formula; symmetry; method; remark; result
Mg3Rh4Al; P4/mmm; r²SCAN; -; "volume-normalized absorption cross section of a small nanosphere in water (400–700 nm) 24 μm²/μm³; volume-normalized absorption cross section of a small nanosphere in water (700–1350 nm) 6.4 μm²/μm³"
C₇H₁₂ClNO₃S; P-1; r2SCAN+rVV10; -; ΔE(VB1–VB2) 0.00 eV
Ba8Au2InN; Cmmm; r²SCAN; -; "average volume of barium atoms by Bader partitioning 43.5 Å³; average volume of gold atoms by Bader partitioning 52.1 Å³; average volume of indium atoms by Bader partitioning 77.9 Å³; average volume of nitrogen atoms by Bader partitioning 22.1 Å³"
Na₂MgBr₄; Cmmm; r2SCAN+rVV10; -; CBM effective mass 0.34 m₀
Sr₅P₄; Cmce; r2SCAN+rVV10; -; "elastic constant C11 97.1 GPa; elastic constant C12 20.5 GPa; elastic constant C13 22.1 GPa; elastic constant C22 98.6 GPa; elastic constant C23 24.7 GPa; elastic constant C33 95.5 GPa"
La21Mn8Sn7C12; Fm-3m; r²SCAN; -; "Mn-site Vzz 3.17 ×10²¹ V/m²; Mn-site field-gradient asymmetry parameter 0.00; absolute value of the nuclear quadrupole coupling constant of manganese 25.3 MHz; highest Mn NQR frequency 7.59 MHz; C-site Vzz 1.27 ×10²¹ V/m²; C-site field-gradient asymmetry parameter 0.01"
Ti₃Fe₄Si₄; Immm; r²SCAN; metallic, and in good metals electrons carry most of the heat; "B/G 1.73; vl 7.04 km s⁻¹; speed of sound (transverse waves) 4.02 km s⁻¹; average sound velocity 4.47 km s⁻¹; Debye temperature 562 K; κ_min 1.5 W/mK"
CaLaFeTiO₆; Pc; r2SCAN+U; -; "largest on-site spin moment (sphere-integrated) 3.99 μB; energy of the lowest competing magnetic order relative to the lowest altermagnetic order -11 meV per magnetic atom"
CdMn₇O₁₂; Im-3; r2SCAN+U; metallic, and in good metals electrons carry most of the heat; "B/G 2.73; vl 7.31 km s⁻¹; speed of sound (transverse waves) 3.63 km s⁻¹; average sound velocity 4.07 km s⁻¹; Debye temperature 561 K; κ_min 1.7 W/mK"
Sr₂Cu₄ZnSi₃; P-4m2; r²SCAN; -; "unscreened plasma frequency 4.93 eV; rms band velocity at the Fermi level 5.98 ×10⁵ m/s; resistivity–mean free path product (ρλ) 13.8 ×10⁻¹⁶ Ω m²; minimum unscreened plasma frequency 4.36 eV; maximum Drude plasma frequency 5.20 eV; product of resistivity and electron mean free path along the most favourable axis 12.5 ×10⁻¹⁶ Ω m²"
NiRuGaAl; Pmmm; r²SCAN; -; "bare intraband plasma frequency ħω_p 4.84 eV; smallest principal value of unscreened ħω_p 4.70 eV; lowest bulk plasmon energy 20.04 eV; plasmonic FOM (−Re ε/Im ε) at 633 nm 0.15; solar energy absorption of an opaque layer 46 %; daylight transmittance of a 10 nm film 28 %"
YAg₅Se₄; Immm; r²SCAN; -; "silver 4d occupation number per atom 9.9; VBM-referenced center of mass of the occupied Ag 4d partial DOS -4.00 eV; yttrium 4d occupation number per atom 1.8; selenium 4p occupation number per atom 4.9; VBM-referenced center of mass of the occupied Se 4p partial DOS -3.27 eV"